First-principles data

Within DFT (PBE), NbCrS2O10 [P4] ([100] axis strained uniaxially by +3%) (remark: doubtful) is found to have a DOS within ~0.4 eV of EF of 0.267 states/eV per atom and a spin polarisation in the vicinity of the Fermi level of 49.31 %. Ni2FeMn [Pmmm] (ε_biax = +1.5% in the (010) plane, all other strains zero) was studied in DFT (PBEsol), where its DOS within ~0.4 eV of EF equals 0.945 states/eV per atom, its maximum spin magnetic moment on a single atom equals 2.966 μB, its energy relative to the unstrained structure equals 5.662 meV per atom and its mean in-plane stress σ∥ (positive = tensile) equals 5.506 GPa. TiW2HfO8 [Cmm2] (biaxial ε∥ = -0.75%, (001) plane) was studied in DFT (r2SCAN), where its DOS within ~0.4 eV of EF equals 0.426 states/eV per atom. Within PBE+U, LiMg2Mn3O8 [R3m] is found to have a DOS within ~0.4 eV of EF of 0.187 states/eV per atom, a spin polarisation in the vicinity of the Fermi level of 100 % and a maximum spin magnetic moment on a single atom of 3.377 μB. Within optB88-vdW, PtSeTe [P-3m1] (P-3m1-type order, 50% pairs of dissimilar atoms) is found to have a DOS within ~0.4 eV of EF of 0.380 states/eV per atom. MoTiS5 [Pmn21] (at p = 4 GPa) was studied in GFN1-xTB (tight binding), where its DOS within ~0.4 eV of EF equals 0.731 states/eV per atom. In4B4As3Sb5 [Pmm2] was studied in PBE+D3, where its DOS within ~0.4 eV of EF equals 0.196 states/eV per atom. Ge5C [P-62m] (ε_biax = +2% in the (0001) plane, all other strains zero) was studied in DFT (PBE), where its DOS within ~0.4 eV of EF equals 0.101 states/eV per atom, its energy relative to the unstrained structure equals 9.383 meV per atom and its mean in-plane stress σ∥ (positive = tensile) equals 3.856 GPa. Ni2Si [Pnma] ([100] axis strained uniaxially by +3%) was studied in DFT (r2SCAN), where its DOS within ~0.4 eV of EF equals 0.376 states/eV per atom. InZn8Y2Sc [Pmm2] was studied in vdW-DF-C09, where its DOS within ~0.4 eV of EF equals 0.527 states/eV per atom. Within DFT (PBE), Mo7TaN8 [P3m1] is found to have a DOS within ~0.4 eV of EF of 0.445 states/eV per atom. Within LAK, WSiC2 [Cm] is found to have a DOS within ~0.4 eV of EF of 0.298 states/eV per atom. ZnCuO2 [P-4m2] was studied in DFT-LDA, where its DOS within ~0.4 eV of EF equals 0.694 states/eV per atom, its spin polarisation in the vicinity of the Fermi level equals -29.79 % and its maximum spin magnetic moment on a single atom equals 0.418 μB. Ni2Co2SiGe [Pm] (+1.5% axial strain along [001] at fixed cross-section) was studied in DFT (PBEsol) (remark: doubtful), where its DOS within ~0.4 eV of EF equals 0.764 states/eV per atom. In3Al5P2N2Sb4 [Cm] was studied in DFT (PBEsol), where its DOS within ~0.4 eV of EF equals 0.260 states/eV per atom. Within DFT-LDA, Ge3Si5C4 [Pm] (at 5 GPa) is found to have a DOS within ~0.4 eV of EF of 0.169 states/eV per atom. Al10CoMo [R-3] (-1.5% axial strain along [1-100] at fixed cross-section) was studied in DFT-LDA, where its DOS within ~0.4 eV of EF equals 0.455 states/eV per atom, its energy relative to the unstrained structure equals 1.862 meV per atom and its uniaxial normal stress (compression negative) equals -2.730 GPa. ReTi2WS8 [P-6m2] (biaxial ε∥ = +1.6%, (0001) plane) was studied in DFT (PBE) (remark: doubtful: the average over energy may be far from the value at the Fermi level itself, and can even change the other way), where its DOS within ~0.4 eV of EF equals 0.366 states/eV per atom. Mg14VGa [Amm2] was studied in DFT (r2SCAN), where its DOS within ~0.4 eV of EF equals 0.404 states/eV per atom, its spin polarisation in the vicinity of the Fermi level equals 5.38 % and its maximum spin magnetic moment on a single atom equals 2.855 μB. Within DFT (PBE), Nb4CN3 [P3m1] (P3m1 order with 25% unlike pairs) is found to have a DOS within ~0.4 eV of EF of 0.417 states/eV per atom. Within DFT (PBE), Ir3TiO8 [P2/m] ([001] axis strained uniaxially by +3%) is found to have a DOS within ~0.4 eV of EF of 0.401 states/eV per atom. Within DFT (PBE), ZrMnCu2 [P4mm] (on the lattice of ZrTiCu2) is found to have a DOS within ~0.4 eV of EF of 0.954 states/eV per atom, a spin polarisation in the vicinity of the Fermi level of -23.04 % and a maximum spin magnetic moment on a single atom of 3.599 μB. MnAg7As4 [P-42m] (at p = 1 GPa) was studied in RPBE, where its DOS within ~0.4 eV of EF equals 0.333 states/eV per atom, its spin polarisation in the vicinity of the Fermi level equals 20.56 % and its maximum spin magnetic moment on a single atom equals 3.435 μB. Ti3CuAl2 [P2/m] was studied in DFT (PBEsol), where its DOS within ~0.4 eV of EF equals 0.953 states/eV per atom. Within DFT (r2SCAN), ZrTaNb4N6 [C2/m] (-1% biaxial strain in the (100) plane) is found to have a DOS within ~0.4 eV of EF of 0.301 states/eV per atom, an energy relative to the unstrained structure of 3.452 meV per atom and a mean in-plane stress σ∥ (positive = tensile) of -4.799 GPa. Within rVV10, SnSTe [P3m1] is found to have a DOS within ~0.4 eV of EF of 0.486 states/eV per atom. Within DFT (PBE), Nb2TaN3 [Pmn21] (ε_biax = +1.6% in the (001) plane, all other strains zero) is found to have a DOS within ~0.4 eV of EF of 0.101 states/eV per atom, an energy relative to the unstrained structure of 13.49 meV per atom and a mean in-plane stress σ∥ (positive = tensile) of 12.13 GPa. Within DFT (PBE), Mo3P [I-42m] ([001] axis strained uniaxially by -2.25%) is found to have a DOS within ~0.4 eV of EF of 0.667 states/eV per atom. Within DFT (r2SCAN), SbGaSe2Te [P3m1] is found to have a DOS within ~0.4 eV of EF of 0.214 states/eV per atom. Within DFT-LDA, Cu2SSe [P3m1] (biaxial ε∥ = -1%, (0001) plane) is found to have a DOS within ~0.4 eV of EF of 0.313 states/eV per atom, an energy relative to the unstrained structure of 1.900 meV per atom and a mean in-plane stress σ∥ (positive = tensile) of -1.774 GPa. Within DFT (r2SCAN), Al2NCl [P3m1] (at p = 2 GPa) (remark: doubtful) is found to have a DOS within ~0.4 eV of EF of 0.132 states/eV per atom. MoCrN2 [Cc] was studied in DFT (r2SCAN) (remark: doubtful), where its DOS within ~0.4 eV of EF equals 0.467 states/eV per atom.